Computed values

r²SCAN-D4/SMD//B3LYP-D4 gives the aqueous Si(OH)2F-OSi(OH)3 + H3PO4 reaction (Si–O cleavage, SiO2 cluster model) (extra explicit waters: 6, etchant: 1 M, mechanism: associative) (remark: this method missed its lab check) a Gibbs energy change ΔG for forming the prereaction complex from the separated reactants at 25 °C of -7.4 kJ/mol, a first transition-state free energy referenced to the reactants at infinite separation (silicon–oxygen bond formation, 25 °C) of 26.4 kJ/mol, a Gibbs free energy of the first intermediate (adduct) relative to the separated reactants at 25 °C of 15.1 kJ/mol, a Gibbs free energy of the second transition state (H transfer) relative to the separated reactants at 25 °C of 42.9 kJ/mol, a ΔG of the second intermediate vs. separated reactants (adduct, 25 °C) of 45.0 kJ/mol and a G(TS3, Si-O breaking) − ΣG(isolated reactants) at 25 °C of 48.0 kJ/mol. PBE0-D3(BJ)/SMD//B3LYP-D4 gives HF–H3PO4 mixed-etchant cleavage of the Si-O bond of Si(OH)F2-OH in aqueous solution (3 additional explicit water molecules, 1 M preassociated etchant, associative pathway) (remark: this method missed its lab check) a Gibbs energy change ΔG for forming the prereaction complex from the separated reactants at 25 °C of 16.5 kJ/mol, a first transition-state free energy referenced to the reactants at infinite separation (silicon–fluorine bond formation, 25 °C) of 34.5 kJ/mol, a Gibbs free energy of the first intermediate (adduct) relative to the separated reactants at 25 °C of 2.9 kJ/mol, a Gibbs free energy of the second transition state (H transfer) relative to the separated reactants at 25 °C of 13.3 kJ/mol, a ΔG of the second intermediate vs. separated reactants (adduct, 25 °C) of 11.8 kJ/mol and a free energy of the product complex with respect to the isolated reactants at 25 °C of 7.2 kJ/mol. ωB97M-V/SMD//B3LYP-D4 predicts that aqueous-phase scission of the germanium–oxygen bond in Ge(OH)-OGeOH (a molecular model for GeO) by H2O2 (whose oxygen–oxygen bond stays intact) (extra explicit waters: 3, etchant: 1 M, mechanism: associative) (remark: this method missed its lab check) has a Gibbs energy change ΔG for forming the prereaction complex from the separated reactants at 25 °C of 29.3 kJ/mol, a Gibbs free energy of the first intermediate (adduct) relative to the separated reactants at 25 °C of -1.4 kJ/mol, a Gibbs free energy of TS2 (3 H transfers) relative to the separated reactants at 25 °C of 34.3 kJ/mol, a ΔG of the second intermediate vs. separated reactants (adduct, 25 °C) of 9.4 kJ/mol and a free energy of the product complex with respect to the isolated reactants at 25 °C of 2.8 kJ/mol. ωB97M-V/SMD//B3LYP-D4 predicts that the Si(SiH3)2F-H + CH3COOOH + HF reaction in water oxidizing the Si-H bond (silicon cluster model) (3 additional explicit water molecules, 1 M preassociated etchant, stepwise oxidation) (remark: this method missed its lab check) has a Gibbs energy change ΔG for forming the prereaction complex from the separated reactants at 25 °C of 20.6 kJ/mol, a relative Gibbs energy of the intermediate adduct (25 °C, separated reactants taken as zero) of 36.9 kJ/mol, a free energy of the second transition state with respect to the isolated reactants, H–O bond making, Si–H bond breaking, O–O bond breaking and 2 H transfers, 25 °C of 99.1 kJ/mol and a free energy of the product complex with respect to the isolated reactants at 25 °C of -426.1 kJ/mol. LC-ωPBE-D3(BJ)/SMD//B3LYP-D4 predicts that H3O⁺-mediated Si–O bond hydrolysis in SiF3–OSiH3 (SiO2 cluster model) in aqueous solution (extra explicit waters: 4, etchant: 1 M, mechanism: associative) (remark: this method missed its lab check; probably too high, as the hydronium must stay beside the bond) has a Gibbs energy change ΔG for forming the prereaction complex from the separated reactants at 25 °C of 28.8 kJ/mol, a first transition-state free energy referenced to the reactants at infinite separation (silicon–oxygen bond formation, 25 °C) of 40.0 kJ/mol, a Gibbs free energy of the first intermediate (adduct) relative to the separated reactants at 25 °C of 34.6 kJ/mol, a Gibbs free energy of TS2 (2 H transfers) relative to the separated reactants at 25 °C of 51.5 kJ/mol, a ΔG of the second intermediate vs. separated reactants (adduct, 25 °C) of 38.0 kJ/mol and a G(TS3, Si-O breaking) − ΣG(isolated reactants) at 25 °C of 53.7 kJ/mol. PBE0-D3(BJ)/SMD//B3LYP-D4 predicts that the aqueous cleavage of the Si-O bond of Si(C(CH3)3)(CH3)2-OSiH3 (a cluster model of a silylated oxide or low-k film) by water (model with 3 extra explicit waters, reacting directly in pure water without forming an adduct) (remark: this method missed its lab check) has a Gibbs energy change ΔG for forming the prereaction complex from the separated reactants at 25 °C of 16.6 kJ/mol, a transition-state free energy relative to infinitely separated reactants at 25 °C (new Si–O bond forms as old Si–O bond breaks, with 4 H transfers) of 159.4 kJ/mol and a free energy of the product complex with respect to the isolated reactants at 25 °C of 23.6 kJ/mol. LC-ωPBE-D3(BJ)/SMD//B3LYP-D4 gives Ge-Ge bond cleavage by F⁻ in the germanium cluster model GeH2(GeH3)-GeH3 in water (6 additional explicit water molecules, 1 M etchant, direct pathway without adduct formation) (remark: this method missed its lab check) a Gibbs energy change ΔG for forming the prereaction complex from the separated reactants at 25 °C of 17.7 kJ/mol, a G(INT1) − G(separated reactants), bond-cleaved species with a new group at the center, 25 °C of 150.8 kJ/mol, a Gibbs free energy of the second intermediate (bond cleaved, new group on the central atom) relative to the separated reactants at 25 °C of 145.8 kJ/mol, a TS3 free energy referenced to the free reactants (H transfer, 25 °C) of 157.0 kJ/mol and a free energy of the product complex with respect to the isolated reactants at 25 °C of 54.4 kJ/mol. LC-ωPBE-D3(BJ)/SMD//B3LYP-D4 gives the aqueous oxidation of the Si-Si bond of SiH(SiH3)F-SiH3 (a cluster model of silicon) by H2O2 with NH3 (3 further explicit waters, etchant at 1 mol/L, its parts already together, multistep oxidation) (remark: this method missed its lab check) a Gibbs energy change ΔG for forming the prereaction complex from the separated reactants at 25 °C of 20.4 kJ/mol, a relative Gibbs energy of the intermediate adduct (25 °C, separated reactants taken as zero) of 5.6 kJ/mol, a Gibbs energy at 25 °C of the 2nd TS (forming bond Si–O, breaking bonds Si–Si and O–O, 2 hydrogen transfers) minus that of the separated reactants of 57.9 kJ/mol and a free energy of the product complex with respect to the isolated reactants at 25 °C of -511.2 kJ/mol. ωB97M-V/SMD//B3LYP-D4 predicts that the aqueous cleavage of the Si-Si bond of SiH(OH)-Si on an edge of a ten-atom cage cut from silicon and capped with H, as on a (100) face (a cluster model of silicon) by acid hydrolysis with H3O⁺ (3 additional explicit water molecules, 1 M etchant, direct pathway without adduct formation) (remark: this method missed its lab check; probably too high, as the hydronium must stay beside the bond) has a Gibbs energy change ΔG for forming the prereaction complex from the separated reactants at 25 °C of 29.4 kJ/mol, a Gibbs energy change ΔG at 25 °C on going from the separate reactants to the first transition state (in which Si–O forms, Si–Si breaks and H is transferred) of 132.4 kJ/mol, a ΔG of the intermediate vs. separated reactants (bond broken, new group bound to the center, 25 °C) of 128.1 kJ/mol and a free energy of the product complex with respect to the isolated reactants at 25 °C of -30.7 kJ/mol. PBE0-D3(BJ)/SMD//B3LYP-D4 predicts that the aqueous cleavage of the B-O bond of B(OH)2-OPO(OH)2 (a cluster model of borophosphosilicate glass) by H3PO4 (extra explicit waters: 3, etchant: 1 M, mechanism: associative) (remark: this method missed its lab check) has a Gibbs energy change ΔG for forming the prereaction complex from the separated reactants at 25 °C of -11.9 kJ/mol, a Gibbs free energy of the first transition state (B-O bond formation and 2 H transfers) relative to the separated reactants at 25 °C of 9.9 kJ/mol, a Gibbs free energy of the first intermediate (adduct) relative to the separated reactants at 25 °C of -19.0 kJ/mol, a Gibbs free energy of the second transition state (H transfer) relative to the separated reactants at 25 °C of -20.9 kJ/mol, a ΔG of the second intermediate vs. separated reactants (adduct, 25 °C) of -17.9 kJ/mol and a ΔG‡ for B-O cleavage with H transfer via TS3 measured from the separated reactants at 25 °C of 5.8 kJ/mol. PBE0-D3(BJ)/SMD//B3LYP-D4 gives the hydrolytic cleavage in water of the silicon–chlorine bond on a halogen-etched silicon surface modeled as a Si(SiH3)3–Cl cluster (model with 6 extra explicit waters, reacting directly in pure water without forming an adduct) (remark: this method missed its lab check) a Gibbs energy change ΔG for forming the prereaction complex from the separated reactants at 25 °C of 26.0 kJ/mol, a ΔG_TS vs. isolated reactants (Si–O formation + Si–Cl scission + H transfer, T = 25 °C) of 34.5 kJ/mol and a free energy of the product complex with respect to the isolated reactants at 25 °C of -7.0 kJ/mol. PBE0-D3(BJ)/SMD//B3LYP-D4 predicts that the Si-H bond of SiH2(NH2)-H, a model cluster for hydrogen-rich nitride or polysilazane, oxidized by aqueous HO2⁻ (microsolvated by 3 additional H2O, c(etchant) = 1 mol/L, oxidation in multiple steps) (remark: this method missed its lab check) has a Gibbs energy change ΔG for forming the prereaction complex from the separated reactants at 25 °C of 8.7 kJ/mol, a Gibbs free energy of the first intermediate (adduct) relative to the separated reactants at 25 °C of 15.1 kJ/mol, a Gibbs free energy of the second transition state (H transfer) relative to the separated reactants at 25 °C of 16.0 kJ/mol, a ΔG of the second intermediate vs. separated reactants (adduct, 25 °C) of -21.5 kJ/mol, a free-energy change at 25 °C on going from the isolated reactants to the third transition state (formation of the Si-O bond) of 30.5 kJ/mol and a Gibbs energy of the third reaction intermediate (adduct) minus the summed Gibbs energies of the individual reactants at 25 °C of -5.1 kJ/mol. r²SCAN-D4/SMD//B3LYP-D4 gives OH⁻-induced Si–O bond scission in Si(CH3)(OH)2–OSiH3 (low-k OSG cluster model) in aqueous solution (extra explicit waters: 4, etchant: 1 M, mechanism: associative) (remark: this method missed its lab check) a Gibbs energy change ΔG for forming the prereaction complex from the separated reactants at 25 °C of -19.3 kJ/mol, a first transition-state free energy referenced to the reactants at infinite separation (silicon–oxygen bond formation, 25 °C) of 46.2 kJ/mol, a relative Gibbs energy of the intermediate adduct (25 °C, separated reactants taken as zero) of 26.2 kJ/mol, a ΔG‡(TS2) with respect to the separated reactants for Si–O bond scission at 25 °C of 37.5 kJ/mol and a free energy of the product complex with respect to the isolated reactants at 25 °C of -21.5 kJ/mol. LC-ωPBE-D3(BJ)/SMD//B3LYP-D4 predicts that bond-breaking attack by aqueous F⁻, with NH4⁺ present, on the Si–O bond of the low-k SiOCH model cluster Si(CH3)(OH)2–OSi(OH)3 (3 additional explicit water molecules, 1 M preassociated etchant, associative pathway) (remark: this method missed its lab check) has a Gibbs energy change ΔG for forming the prereaction complex from the separated reactants at 25 °C of 5.8 kJ/mol, a first transition-state free energy referenced to the reactants at infinite separation (silicon–fluorine bond formation, 25 °C) of 55.8 kJ/mol, a relative Gibbs energy of the intermediate adduct (25 °C, separated reactants taken as zero) of 45.6 kJ/mol, a ΔG‡(TS2) with respect to the separated reactants for Si–O bond scission at 25 °C of 66.2 kJ/mol and a free energy of the product complex with respect to the isolated reactants at 25 °C of 36.7 kJ/mol. ωB97M-V/C-PCM//B3LYP-D4 gives cleavage of the Si–Sb bond between SiF3 and SbH2 by HF2⁻ (aq), cluster model of antimony-doped Si (extra explicit waters: 3, etchant: 1 M, mechanism: associative) (remark: this method missed its lab check) a Gibbs energy change ΔG for forming the prereaction complex from the separated reactants at 25 °C of 27.5 kJ/mol, a first transition-state free energy referenced to the reactants at infinite separation (silicon–fluorine bond formation, 25 °C) of 28.2 kJ/mol, a Gibbs free energy of the first intermediate (adduct) relative to the separated reactants at 25 °C of -12.7 kJ/mol, a Gibbs free energy of TS2 (Si–F bond formation with H transfer) relative to the separated reactants at 25 °C of 4.9 kJ/mol, a ΔG of the second intermediate vs. separated reactants (adduct, 25 °C) of -5.5 kJ/mol and a free-energy change for forming the third intermediate (cleaved bond, new group at the reaction centre) from the separated reactants at 25 °C of -23.0 kJ/mol. ωB97M-V/C-PCM//B3LYP-D4 predicts that the cleavage of the Si–Ge bond by aqueous OH⁻ in the SiH2(GeH3)-GeH3 cluster model of SiGe (extra explicit waters: 4, etchant: 1 M, mechanism: associative) (remark: this method missed its lab check) has a Gibbs energy change ΔG for forming the prereaction complex from the separated reactants at 25 °C of 40.0 kJ/mol, a first transition-state free energy referenced to the reactants at infinite separation (silicon–oxygen bond formation, 25 °C) of 46.8 kJ/mol, a Gibbs free energy of the first intermediate (adduct) relative to the separated reactants at 25 °C of 20.7 kJ/mol, a Gibbs free energy of the second intermediate (bond cleaved, new group on the central atom) relative to the separated reactants at 25 °C of 12.0 kJ/mol, a TS3 free energy referenced to the free reactants (H transfer, 25 °C) of 17.8 kJ/mol and a free energy of the product complex with respect to the isolated reactants at 25 °C of -58.2 kJ/mol. LC-ωPBE-D3(BJ)/SMD//B3LYP-D4 predicts that the aqueous GeH2(SiH3)-SiH3 + HF reaction (Ge–Si cleavage, SiGe cluster model) (microsolvated with 1 extra H2O, 1 mol·L⁻¹ etchant, adduct-free direct route) (remark: this method missed its lab check) has a Gibbs energy change ΔG for forming the prereaction complex from the separated reactants at 25 °C of 28.0 kJ/mol, a ΔG of the intermediate vs. separated reactants (bond broken, new group bound to the center, 25 °C) of 247.6 kJ/mol, a Gibbs free energy of the second transition state (H transfer) relative to the separated reactants at 25 °C of 254.8 kJ/mol and a free energy of the product complex with respect to the isolated reactants at 25 °C of 23.9 kJ/mol. r²SCAN-D4/SMD//B3LYP-D4 gives acid attack by aqueous H3O⁺ on the silicon nitride model cluster Si(NH2)3-NH2 with hydrolysis of its Si–N bond (extra explicit waters: 2, etchant: 1 M, mechanism: associative) (remark: this method missed its lab check) a Gibbs energy change ΔG for forming the prereaction complex from the separated reactants at 25 °C of -37.8 kJ/mol, a first transition-state free energy referenced to the reactants at infinite separation (silicon–oxygen bond formation, 25 °C) of -21.7 kJ/mol, a Gibbs free energy of the first intermediate (adduct) relative to the separated reactants at 25 °C of -37.3 kJ/mol, a Gibbs free energy of TS2 (3 H transfers) relative to the separated reactants at 25 °C of -37.5 kJ/mol, a ΔG of the second intermediate vs. separated reactants (adduct, 25 °C) of -109.0 kJ/mol and a G(TS3, Si-N breaking) − ΣG(isolated reactants) at 25 °C of -71.1 kJ/mol. LC-ωPBE-D3(BJ)/SMD//B3LYP-D4 gives H3PO4-assisted hydrolysis of the Si–N bond in the SiCN cluster model SiF3-N(CH3)SiH3 in aqueous solution (extra explicit waters: 3, etchant: 1 M, mechanism: associative) (remark: this method missed its lab check) a Gibbs energy change ΔG for forming the prereaction complex from the separated reactants at 25 °C of 25.2 kJ/mol, a first transition-state free energy referenced to the reactants at infinite separation (silicon–oxygen bond formation, 25 °C) of 32.9 kJ/mol, a Gibbs free energy of the first intermediate (adduct) relative to the separated reactants at 25 °C of 8.4 kJ/mol, a Gibbs free energy of TS2 (2 H transfers) relative to the separated reactants at 25 °C of 28.2 kJ/mol, a ΔG of the second intermediate vs. separated reactants (adduct, 25 °C) of -22.9 kJ/mol and a free-energy change at 25 °C on going from the isolated reactants to the third transition state (formation of the Si-O bond) of -0.8 kJ/mol. LC-ωPBE-D3(BJ)/SMD//B3LYP-D4 predicts that the aqueous cleavage of the Ge-Ge bond of Ge(OH)2-Ge on an edge of a ten-atom cage cut from germanium and capped with H, as on a (100) face (a cluster model of germanium) by water (model with 3 extra explicit waters, reacting directly in pure water without forming an adduct) (remark: this method missed its lab check) has a Gibbs energy change ΔG for forming the prereaction complex from the separated reactants at 25 °C of 7.2 kJ/mol, a ΔG of the intermediate vs. separated reactants (bond broken, new group bound to the center, 25 °C) of 144.4 kJ/mol, a Gibbs free energy of the second transition state (H transfer) relative to the separated reactants at 25 °C of 138.4 kJ/mol and a free energy of the product complex with respect to the isolated reactants at 25 °C of 28.5 kJ/mol. PBE0-D3(BJ)/SMD//B3LYP-D4 gives NH3-assisted hydrolysis of the Si–N bond in the SiCN cluster model Si(CH3)2(NH2)-NHSiH3 in aqueous solution (extra explicit waters: 3, etchant: 1 M, mechanism: associative) (remark: this method missed its lab check) a Gibbs energy change ΔG for forming the prereaction complex from the separated reactants at 25 °C of 15.0 kJ/mol, a Gibbs free energy of the first transition state (Si-O bond formation and H transfer) relative to the separated reactants at 25 °C of 84.6 kJ/mol, a relative Gibbs energy of the intermediate adduct (25 °C, separated reactants taken as zero) of 18.3 kJ/mol, a G_rel of the second TS (Si–N bond rupture with 2 H transfers, 25 °C, isolated reactants = 0) of 56.8 kJ/mol and a free energy of the product complex with respect to the isolated reactants at 25 °C of -13.5 kJ/mol. PBE0-D3(BJ)/SMD//B3LYP-D4 gives the attack of OH⁻, accompanied by N(CH3)4⁺, that cleaves the Ge–Si bond of Ge(SiH3)2(OH)-SiH3 (a molecular model of SiGe) in water (3 additional explicit water molecules, 1 M preassociated etchant, associative pathway) (remark: this method missed its lab check) a Gibbs energy change ΔG for forming the prereaction complex from the separated reactants at 25 °C of 1.9 kJ/mol, a Gibbs free energy of the first transition state (Ge-O bond formation and H transfer) relative to the separated reactants at 25 °C of 31.4 kJ/mol, a Gibbs free energy of the first intermediate (adduct) relative to the separated reactants at 25 °C of 26.1 kJ/mol, a Gibbs free energy of the second intermediate (bond cleaved, new group on the central atom) relative to the separated reactants at 25 °C of 73.3 kJ/mol, a TS3 free energy referenced to the free reactants (H transfer, 25 °C) of 82.1 kJ/mol and a free energy of the product complex with respect to the isolated reactants at 25 °C of 8.9 kJ/mol. DLPNO-CCSD(T)/CBS//B3LYP-D4 plus ωB97M-V/SMD solvation gives the aqueous cleavage of the Si-P bond of SiF3-PH2 (a cluster model of phosphorus-doped silicon) by HF (extra explicit waters: 3, etchant: 1 M, mechanism: associative) (remark: this method missed its lab check) a Gibbs energy change ΔG for forming the prereaction complex from the separated reactants at 25 °C of 39.0 kJ/mol, a Gibbs free energy of the first transition state (Si-F bond formation and 2 H transfers) relative to the separated reactants at 25 °C of 43.6 kJ/mol, a Gibbs free energy of the first intermediate (adduct) relative to the separated reactants at 25 °C of 13.0 kJ/mol, a Gibbs free energy of TS2 (2 H transfers) relative to the separated reactants at 25 °C of 42.7 kJ/mol, a ΔG of the second intermediate vs. separated reactants (adduct, 25 °C) of -22.4 kJ/mol and a free-energy change at 25 °C on going from the isolated reactants to the third transition state (formation of the Si-O bond) of -11.9 kJ/mol. DLPNO-CCSD(T)/CBS//B3LYP-D4 plus ωB97M-V/SMD solvation gives Si-Cl bond cleavage in Si(SiH3)3-Cl (cluster model of halogen-etched Si) by aqueous HF2⁻ (cluster-continuum, 1 added explicit waters, etchant at 1 M, addition–elimination via an adduct) (remark: this method missed its lab check; with so few waters the separated reactants lie too high, so the etchant seems too reactive) a Gibbs energy change ΔG for forming the prereaction complex from the separated reactants at 25 °C of 21.7 kJ/mol, a first transition-state free energy referenced to the reactants at infinite separation (silicon–fluorine bond formation, 25 °C) of 22.7 kJ/mol, a relative Gibbs energy of the intermediate adduct (25 °C, separated reactants taken as zero) of -7.3 kJ/mol and a free energy of the product complex with respect to the isolated reactants at 25 °C of -17.2 kJ/mol.